Computed values

With HSE06 ΔSCF, we obtain for an O atom (bonded to 3 Hf at 1.98 to 2.27 Å; 3.7 Å from the defect's centre; 2.1 Å into the amorphous HfO2 from the interface) at an O vacancy (charge +2; 2.7 Å into the amorphous HfO2 from the interface) in a stack of HfO2 on (001)-oriented Si (remark: atoms' shifts narrowly missed their lab check; one small model of the interface; includes a wider rearrangement of the stack; atoms move off their sites) an O 1s binding energy shift relative to the average inside the defect-free amorphous HfO2 of 0.34 eV.
With RPBE//rev-vdW-DF2, we obtain for AlH(CH3) adsorbed on Al/Sc-terminated Al3Sc(111) precovered with 2.5 (MeCp) per nm² (2.03 nm² cell) (remark: the same calculation in rev-vdW-DF2 missed its lab check on clean surfaces; the surface itself rearranges; an adsorbed state may be short-lived; may include a further rebuilding of the surface; the clean surface's cell may differ in width) a coverage-induced change in adsorption energy from the clean surface (positive if weaker) of 0.56 eV.
Calculations on Zn2SnO4 (P4122) doped with Ti on 6.25% of the Sn sites (7.7×10²⁰ cm⁻³) (non-SOC calculation, ordered array of neutral impurities, host at its undoped r2SCAN lattice constants) with TASK on r2SCAN geometries (remark: not checked against measurements) yield a host-band free-carrier count per dopant of 0.00.
Calculations on an oxygen vacancy defect (Vac_O) in α-SnO (total spin moment of 1 μB in the +1 charge state and 0 μB in the 0 charge state) with r2SCAN (remark: one charge is never the lowest (negative U); from an extrapolated curve; such values missed their lab check) yield an E_rel (q = +1, from the q = 0 geometry) of 0.41 eV and a SHR in charge state +1, from the geometry of charge state 0 of 21.
With r2SCAN+rVV10, we obtain for an adsorbed Al monomer on compressively strained Mo(110) (3%, biaxial) (remark: not checked against measurements) an Ea for hopping along the fast-diffusion direction of 0.491 eV.
Calculations on an O atom (bonded to 2 Ga and 1 Zn; 3.64 Å from the defect) at an O vacancy (charge +2; the missing O was bonded to 3 Ga; nearest metals Ga at 1.6 Å, Ga at 2.2 Å, Ga at 2.6 Å, Ga at 3.3 Å and Ga at 3.4 Å) in amorphous ternary oxide containing gallium and zinc in a mole ratio of 5 to 1 with r2SCAN (remark: not checked against measurements; a learned potential made the glass; includes a lasting rearrangement of the glass; without the cell's charged background, about 0.2 eV higher per unit of positive charge; with the core hole its sign may differ) yield a ΔEB(O 1s, initial state) with respect to the pristine-film O average of 0.12 eV and an initial-state O 1s core-level binding energy shift relative to the same atom in the defect-free structure of 0.08 eV.
With ωB97M-V//ωB97X-D3(BJ), we obtain for the gas-phase reaction MoCp2 + Si(OH)(CH3)(OSiH3)2 → MoH(OSi(CH3)(OSiH3)2)Cp2 (second reactant: a molecular model of a silanol beside a methyl; surface modeled: a low-k organosilicate) (remark: not checked against measurements) a ΔH‡(298 K) relative to separated reactants on the singlet surface of 24.3 kJ mol⁻¹.
Calculations on the aqueous cleavage of the In-O bond of In(OH)2(H2O)-OSn(OH)3 (a cluster model of an oxide of In, Ga, Zn or Sn, such as IGZO or ITO) by HF2⁻ (3 further explicit waters, etchant at 1 mol/L, a path on which the metal first binds the new group) with LC-ωPBE-D3(BJ)/SMD//B3LYP-D4 (remark: this method missed its lab check; the change with temperature is unreliable; the metal has fewer neighbors than in many solids, so may react far more easily than its film; the metal may hold too few waters; ωB97M-V's barriers on metals are below measured ones; forms with a further bridge, which can be much lower, were left out) yield a base-10 logarithm of the per-bond Eyring rate in s⁻¹ at 80 °C and an etchant concentration of 1 mol L⁻¹ of 5.0.
Calculations on the elementary step SiBr2I* → SiBr2* + I* on the Si-terminated (210) surface of HfSi (cell with b < c < a) with harmonic transition-state theory on rev-vdW-DF2 (remark: this method missed its lab check on barriers) yield a log10 k_fwd (s⁻¹) at 200 °C of 12.0, a log10 k_fwd (s⁻¹) at 300 °C of 12.1, a log10 k_fwd (s⁻¹) at 400 °C of 12.2 and a common logarithm of the rate constant of the back reaction in s⁻¹ per site, at 300 °C and unit coverages of 8.9.
With B2GP-PLYP-D3(BJ)//ωB97X-D3(BJ), we obtain for the gas-phase dissociative electron attachment e⁻ + VO(OEt)3 → VO(OEt)2⁻ + OEt (remark: not checked against measurements; a structure keeps a stray imaginary mode) a thermochemical threshold Eth(0 K) of 3.24 eV.
With r2SCAN on HSE06 geometries, we obtain for a complex of substitutional yttrium on the hafnium site and interstitial copper (Y_Hf–Cu_i) in monoclinic HfO2 (space group P21/c) (charge +1, spin 1/2, about C1 symmetry, nucleus: O with 1 Cu at 1.91 Å and 3 Hf at 2.13 to 2.19 Å, 1.91 Å from the atom with the most spin) (remark: in a test radical the isotropic part was over 25% off the all-electron value) a ¹⁷O isotropic hyperfine coupling constant of -37.0 MHz and a uniaxial hyperfine constant b of the oxygen-17 nucleus (A∥ = a + 2b) of -18.8 MHz.
With r2SCAN+rVV10, we obtain for one Si atom on suspended graphene with a hexavacancy whose 6 rim carbons are each passivated by one F (remark: not checked against measurements) a further energy gain over its best ordinary site (at a site where it displaces an atom of the sheet, at coarser settings) of 6.87 eV.
With RPBE//rev-vdW-DF2, we obtain for the reaction Ti(N(CH3)2)3(Cp)* → Ti(N(CH3)2)3* + (Cp)* on Si-terminated C54-TiSi2(111) precovered with 7.7 CH3 per nm² (surface cell area 1.82 nm²) (remark: the surface itself rearranges; only an estimate, as no saddle converged) a TS energy vs. gas-phase reactant of 2.96 eV.
Calculations on fcc Cu Σ7 (111) twist boundary with Ti (taking the place of copper atoms, 2.58 solute atoms per square nanometre) with r2SCAN + Landauer transport (remark: this method missed its lab check on pure metals' clean boundaries; the solute changed the boundary's structure; may not be converged) yield a solute contribution to the specific grain boundary resistance of 0.329 fΩ m², a resistance-area product of 0.433 fΩ m², an average electron reflection coefficient of 32.5 % and an area-normalised Landauer conductance, G/A of 0.7521 ×10¹⁵ S/m².
With LAK on r2SCAN geometries, we obtain for a Zn atom (bonded to 5 O; 3.72 Å from the defect) at an O vacancy (charge +2; the missing O was bonded to 4 In; nearest metals In at 2.3 Å, In at 2.7 Å, In at 2.7 Å, In at 2.8 Å and In at 3.4 Å) in amorphous ternary oxide containing indium and zinc in a mole ratio of 5 to 1 (remark: such values missed their lab check; a learned potential made the glass) a ⁶⁷Zn quadrupolar coupling constant C_Q of 12.5 MHz.
With harmonic transition-state theory on r2SCAN+rVV10//rev-vdW-DF2, we obtain for the reaction Ru(dmpd)2* → Ru(dmpd)* + dmpd* on Ru(10-15) precovered with 5.9 CO per nm² (1.69 nm² cell, dmpd: 2,4-dimethylpentadienyl) (remark: the same calculation in rev-vdW-DF2 missed its lab check on clean surfaces' barriers; a lower path may have been missed; any barrier to entering the layer is left out; DFT didn't follow the whole path; may be too fast, as any rise to the separated fragments isn't counted) a base-10 logarithm of the reaction probability per incident gas molecule at 300 °C, if not blocked by the layer of 0.0.